r2SCAN+D3(BJ) gives triclinic NbS2F2 (P-1, #2) an effective mass of electrons of 2.18 m_e.
BLYP predicts that trigonal K3Ta2AsO9 (P-3m1, #164) has an effective mass of electrons of 0.49 m_e.
DFT-PBEsol gives rhombohedral RbYSeTe (R3m, #160) an effective mass of electrons of 0.48 m_e.
DFT (LDA) gives cubic Na4Br3I (Pm-3m, #221) an effective mass of electrons of 0.28 m_e.
DFT (LDA) gives CsGaSe2 (C2) (remark: doubtful) an effective mass of electrons of 0.24 m_e.
DFT-r2SCAN gives monoclinic Ba2Pb3SnS6 (C2, #5) an effective mass of electrons of 0.24 m_e.
WC predicts that GaTaO4 (Cmmm) has an effective mass of electrons of 0.59 m_e.
DFT-r2SCAN gives ZnHgWO4 (Cc) an effective mass of electrons of 0.71 m_e.
DFT-r2SCAN gives tetragonal LuNbO4 (P4/nbm, #125) an effective mass of electrons of 3.37 m_e.
DFT-r2SCAN gives HgAlInSe4 (I-4) an effective mass of electrons of 0.15 m_e.
BEEF-vdW gives rhombohedral Al5P3As2 (R3m, #160) an effective mass of electrons of 0.35 m_e.
vdW-DF-cx predicts that tetragonal KZn2AlS4 (I-42m, #121) has an effective mass of electrons of 0.20 m_e.
HLE17 predicts that rhombohedral Rb2Na2HgP2 (R-3m, #166) has an effective mass of electrons of 0.37 m_e.
DFT-r2SCAN predicts that rhombohedral Al2AsSb (R3m, #160) has an effective mass of electrons of 0.13 m_e.
DFT-PBEsol gives hexagonal CsRbS (P63/mmc, #194) an effective mass of electrons of 0.27 m_e.
rev-vdW-DF2 predicts that trigonal YScAlN3 (P3m1, #156) has an effective mass of electrons of 0.29 m_e.
DFT (LDA) predicts that rhombohedral NaGaIn2F6 (R-3m, #166) has an effective mass of electrons of 0.43 m_e.
DFT-HSE06 predicts that orthorhombic Ga2AlPSb2 (Imm2, #44) has an effective mass of electrons of 0.26 m_e.
DFT-PBEsol gives KTlO2 (P-3m1) an effective mass of electrons of 0.30 m_e.
r2SCAN+rVV10 gives monoclinic AlGaTe3 (P21/m, #11) an effective mass of electrons of 0.28 m_e.
LAK gives orthorhombic Ca2MgSe3 (Immm, #71) (remark: doubtful) an effective mass of electrons of 0.44 m_e.
r2SCAN-L predicts that orthorhombic MgCdZn2O4 (Pmm2, #25) has an effective mass of electrons of 0.19 m_e.
r2SCAN+SOC predicts that orthorhombic KIn3Br4 (Cmmm, #65) (remark: doubtful) has an effective mass of electrons of 0.32 m_e.
DFT (LDA) gives monoclinic Li2MgSnSe2Te2 (C2, #5) an effective mass of electrons of 0.19 m_e.